DFT results

Compound & Space group & Case & Method & Remark & Result \\
\hline
SrSc₄Zn₅ & - & slab cut parallel to the (110) plane, ~7 Å thick, indexed on the ordered crystal's axes, outermost Sr replaced by Ca & HSE06 & - & density of states within about 0.2 eV of the Fermi level 0.626 states/eV per atom \\
SrCoGe₂(11-20) surface & R-3m & 4.0 Å thick film & HSE06 & - & density of states within about 0.2 eV of the Fermi level 0.406 states/eV per atom; largest spin moment on one atom 1.859 μB \\
Zr2TiN2 & C2/m & (010) surface, 6.9 Å film & WC & - & density of states within about 0.2 eV of the Fermi level 0.588 states/eV per atom \\
PdGa₃ & - & slab cut parallel to the (100) plane, thickness ≈ 8 Å, Cd substituted for the outermost Ga & SCAN+rVV10 & - & density of states within about 0.2 eV of the Fermi level 0.350 states/eV per atom \\
YRuSb₂(101) surface & P4/nmm & 11.8 Å thick film & HSE06 & - & density of states within about 0.2 eV of the Fermi level 0.237 states/eV per atom \\
YMnSiN(100) surface & P4/nmm & 7.2 Å thick film & r2SCAN & - & density of states within about 0.2 eV of the Fermi level 0.303 states/eV per atom; spin polarisation near the Fermi level -3.46 %; largest spin moment on one atom 3.156 μB \\
MgLaPd₂Ge₂ & - & slab cut parallel to the (10-10) plane, with a thickness of about 8 Å, orientation given in the ordered crystal's own axes & r2SCAN & - & density of states within about 0.2 eV of the Fermi level 0.495 states/eV per atom \\
Ba₃MnN₃(0001) surface & P6₃/m & 13.6 Å thick film & HSE06 & - & density of states within about 0.2 eV of the Fermi level 0.236 states/eV per atom; spin polarisation near the Fermi level 91.72 %; largest spin moment on one atom 1.822 μB \\
TiTa₂Nb₂(100) surface & C2/m & 6.7 Å thick film & r2SCAN & - & density of states within about 0.2 eV of the Fermi level 1.260 states/eV per atom \\
Y2Al & Pnma & (010) surface, 10.1 Å film & HSE06 & - & density of states within about 0.2 eV of the Fermi level 0.650 states/eV per atom \\
Pd₂CuIn₄(10-11) surface & R-3m & 10.9 Å thick film & HSE06 & - & density of states within about 0.2 eV of the Fermi level 0.323 states/eV per atom \\
SrAg₂Al₂(100) surface & I4/mmm & 4.3 Å thick film & HISS & doubtful & density of states within about 0.2 eV of the Fermi level 0.536 states/eV per atom \\
Ir₃Ge(101) surface & I4/mcm & 4.4 Å thick film & PBEsol & - & density of states within about 0.2 eV of the Fermi level 1.044 states/eV per atom \\
Sc₂NiAl₄Si₂ & - & slab cut parallel to the (001) plane, ~9 Å thick, indexed on the ordered crystal's axes, outermost Sc replaced by Mg & HSE06 & doubtful & density of states within about 0.2 eV of the Fermi level 0.227 states/eV per atom \\
ZrTa₂Nb₃(110) surface & P4/mmm & 9.3 Å thick film & HSE06 & - & density of states within about 0.2 eV of the Fermi level 1.055 states/eV per atom \\
Ru₄FeGa₅(110) surface & P4/mmm & 8.4 Å thick film & LDA & - & density of states within about 0.2 eV of the Fermi level 0.919 states/eV per atom; spin polarisation near the Fermi level -4.48 %; largest spin moment on one atom 2.291 μB \\
YbAuSb(10-10) surface & P6₃mc & 12.1 Å thick film & r2SCAN+D4+SOC & doubtful: the average over energy may be far from the value at the Fermi level itself, and can even change the other way & density of states within about 0.2 eV of the Fermi level 4.031 states/eV per atom \\
CaNbBi2O8 & Cmmm & (010) surface, 7.1 Å film & r2SCAN & - & density of states within about 0.2 eV of the Fermi level 0.182 states/eV per atom \\
V2Mo3Cr4 & P-3m1 & (10-10) surface, 14.5 Å film & r2SCAN & - & density of states within about 0.2 eV of the Fermi level 0.639 states/eV per atom \\
Nb₂CN(110) surface & Cmc2₁ & 4.1 Å thick film & PBEsol & - & density of states within about 0.2 eV of the Fermi level 0.689 states/eV per atom \\
ZrTiAs & I4/mmm & (100) surface, 3.7 Å film & HISS & - & density of states within about 0.2 eV of the Fermi level 0.861 states/eV per atom \\
Hf₂NiSi₂(100) surface & P4/mbm & 12.3 Å thick film & r2SCAN & - & density of states within about 0.2 eV of the Fermi level 0.384 states/eV per atom \\
AuAgIn(100) surface & P4/nmm & 8.9 Å thick film & PBEsol & doubtful & density of states within about 0.2 eV of the Fermi level 0.314 states/eV per atom \\
Heusler TiNi₂Sn(110) surface & - & 6.4 Å thick film & N12 & - & density of states within about 0.2 eV of the Fermi level 1.041 states/eV per atom \\